- Gd2Pt12B5 (P1): DFT (r2SCAN) formation energy -0.62 eV per atom
- HfCoGa5 (P4/mmm): DFT (r2SCAN) formation energy -0.34 eV per atom
- RbLuHfO4 (Pnma): HSEsol formation energy -3.22 eV per atom
- Ag2MgO4 (P-1): DFT (r2SCAN) formation energy -0.78 eV per atom
- SeI2 (P42/mnm): optB86b-vdW formation energy 0.11 eV per atom
- Cs2CuPdF6 (I4/mmm): r2SCAN+rVV10 formation energy -2.28 eV per atom
- CeMgF6 (Fm-3m): DFT (PBEsol) formation energy -3.62 eV per atom
- VRe3Ni2 (Pm), nonmagnetic calculation: DFT (r2SCAN) formation energy -0.05 eV per atom
- ZrOsInGa4 (P4/mmm): DFT (r2SCAN) formation energy -0.33 eV per atom
- Y(OH)F2·H2O (Pnma): r2SCAN+rVV10 formation energy -2.53 eV per atom
- CrVAsO6 (P4_2nm): DFT (r2SCAN) formation energy -2.09 eV per atom
- Mn3TiO6 (R3): r2SCAN+rVV10 formation energy -2.49 eV per atom
- NbOsSi (Ima2): DFT (PBE) formation energy -0.56 eV per atom
- Tl5O4F2 (C2/m): r2SCAN+rVV10 formation energy -1.06 eV per atom
- MoIBr3 (P2_1/m): r2SCAN+rVV10 formation energy -0.59 eV per atom
- Lu3TlAs2S2 (R-3m): rev-vdW-DF2 formation energy -1.50 eV per atom